{"compound": "clean copper (111) surface", "system": "reaction [C4H9S]* + AlCl3 → Cl* + [C4H9S]AlCl2 at a full inhibitor layer of butanethiol (bound by BuSH → C4H9S* + ½ H2; 6.1 per nm²), supercell area 1.48 nm², p_gas = 10 Pa", "method": "transition-state theory on rev-vdW-DF2//r2SCAN+rVV10", "remark": "not checked against measurements; with estimated vibrations", "log₁₀ of the net reaction rate per surface site (s⁻¹) at 150 °C, side reactions ignored": -21.8, "log₁₀ of the net reaction rate per surface site (s⁻¹) at 250 °C, side reactions ignored": -17.5, "log₁₀ of the net reaction rate per surface site (s⁻¹) at 350 °C, side reactions ignored": -14.6}
{"compound": "amorphous SiO2 with 4.1 OH/nm²", "system": "reaction O-H* + MoCl5 → O-MoCl4* + HCl at a full inhibitor layer of butanoic acid (bound by nPrCOOH + OH* → C4H7O2* + H2O; 3.4 per nm²), less one molecule per cell,, supercell area of 1.45 nm²", "method": "HSE06-D3(BJ)//r2SCAN+rVV10", "remark": "not checked against measurements; one patch of a glass that a learned potential made; the separated products may be too high; the slab has a lower form", "ΔE_rxn (separated reactants → separated products) [eV]": -0.74}
{"compound": "ceria (CeO2)", "space_group": "Fm-3m", "system": "interstitial Cr, with chemical potentials relative to the elements of 0 eV for Cr", "method": "r2SCAN with HSE06 band edges", "remark": "a lower state may be missing; an unsure finite-size correction; not checked against measurements", "formation energy (charge +6, Fermi level at VBM) [eV]": -8.48, "formation energy (charge +5, Fermi level at VBM) [eV]": -8.44, "formation energy (charge +4, Fermi level at VBM) [eV]": -7.83}
{"compound": "first transition state in the aqueous oxidation of the Si-Si bond of Si(OH)2-Si on an edge of a ten-atom cage cut from silicon and capped with H, as on a (100) face (a cluster model of silicon) by HO2⁻", "system": "3 further explicit waters, etchant at 1 mol/L, multistep oxidation; at this point: Si-O forms", "method": "ωB97M-V/SMD//B3LYP-D4", "Wiberg bond index (WBI) for the Si-Si bond to the departing group": 0.83, "partial charge on the central Si from IAO population analysis [e]": 1.17, "leaving Si atom charge (IAO) [e]": -0.06, "Si-O Wiberg bond order (forming bond)": 0.18}
{"compound": "CsCl-type ruthenium monoaluminide", "system": "Pt_{Ru}", "method": "GGA-PBEsol", "remark": "not checked against measurements", "hydrostatic strain-induced shift in formation energy at ΔV/V = -1.5% [meV]": 21, "hydrostatic strain-induced shift in formation energy at ΔV/V = +1.5% [meV]": -20, "ΔEf at -2% biaxial strain in the (001) plane [meV]": 41, "ΔEf at +2% biaxial strain in the (001) plane [meV]": -13, "strain-induced shift in formation energy, uniaxial stress along [100], ε = -1% [meV]": 6, "strain-induced shift in formation energy, uniaxial stress along [100], ε = +1% [meV]": -3}
{"compound": "gaseous RuCl(CO)3", "system": "name: tricarbonylchlororuthenium", "method": "B2GP-PLYP-D3(BJ)//ωB97X-D3(BJ)", "remark": "not checked against measurements", "IE_v [eV]": 9.35, "IP_ad [eV]": 8.04, "vertical electron affinity [eV]": 2.90, "EA (adiabatic) [eV]": 3.24, "vertical detachment energy of the anion [eV]": 3.99}
{"compound": "amorphous multicomponent oxide with In, Ga and Zn cations in a mole ratio of 4:1:1", "system": "O atom (neighbours Zn at 1.93 Å (which has 4 O), Zn at 1.94 Å (4 O), In at 2.01 Å (5 O), Zn at 2.16 Å (5 O)), quenched sample no. 1, free of defects", "method": "LAK ΔSCF on r2SCAN geometries", "remark": "not checked against measurements; a learned potential made the glass", "O 1s XPS binding energy shift vs. the mean over O atoms in the defect-free film [eV]": -0.04}
{"compound": "a regular O atom near the interface of amorphous HfO2 on amorphous In2O3", "system": "1.0 Å into the amorphous HfO2 from interface 1, total charge +1, reaction: O-H → H on another O, sought towards the channel's middle", "method": "HISS", "remark": "one path at one site in one model; not checked against measurements", "ETS − EFS [eV]": 0.69}
{"compound": "GaN (P63mc) at a doping level of 2.7×10²¹ cm⁻³ (6.25% substitution of N by Ge)", "system": "periodic neutral impurities, r2SCAN lattice of the undoped host, spin-orbit coupling neglected", "method": "TASK on r2SCAN geometries", "remark": "not checked against measurements; the valence band edge is ill-defined", "calculated mean energy of the lowest minority-spin impurity band in the gap (above the valence band edge) [eV]": 0.35, "calculated bottom of the lowest minority-spin impurity band in the gap (above the valence band edge) [eV]": -0.27, "calculated top of the lowest minority-spin impurity band in the gap (above the valence band edge) [eV]": 0.77, "filling fraction of the lowest-lying minority-spin impurity band within the gap [%]": 100, "share on Ge of the lowest minority-spin impurity band in the gap [%]": 30, "projected weight on the germanium dopant's neighbours of the lowest minority-spin impurity band in the band gap [%]": 31}
{"compound": "amorphous multicomponent oxide with In, Ga and Zn cations in a mole ratio of 4:2:3", "system": "O atom (bonded to 1 Ga and 3 Zn; 3.11 Å from the defect) at an O vacancy holding one H (charge +1; as H on metal; the missing O was bonded to 1 In, 1 Ga and 2 Zn; nearest metals Zn at 1.9 Å, Zn at 2.0 Å, Ga at 2.9 Å, Ga at 3.0 Å and In at 3.7 Å)", "method": "HSE06 on r2SCAN geometries", "remark": "such values missed their lab check; a learned potential made the glass; includes a lasting rearrangement of the glass", "nuclear quadrupole coupling constant C_Q of ¹⁷O [MHz]": 5.11}
{"compound": "gas-phase reaction Si(CH3)3(OCH3) + SiF(OSiH3)3 → SiF(CH3)3 + Si(OCH3)(OSiH3)3", "system": "second reactant: a molecular model of a fluoride; surface modeled: silica", "method": "PW6B95-D3(BJ)//ωB97X-D3(BJ)", "remark": "not checked against measurements", "ΔH‡ (298 K, singlet path, vs. separated reactants) [kJ/mol]": 82.2}
{"compound": "the reaction CH3C(CH3)NCH* → CH3C(CH2)NCH* + H* on Si-terminated CoSi2(111)", "method": "harmonic transition-state theory on r2SCAN+rVV10//rev-vdW-DF2", "remark": "the same calculation in rev-vdW-DF2 missed its lab check on barriers", "log10 of the forward rate constant in s⁻¹ at 200 °C": 3.2, "log10 of the forward rate constant in s⁻¹ at 300 °C": 4.9, "log10 of the forward rate constant in s⁻¹ at 400 °C": 6.0, "log10 of the reverse reaction rate per site in s⁻¹ at unit coverages and 300 °C": 5.7}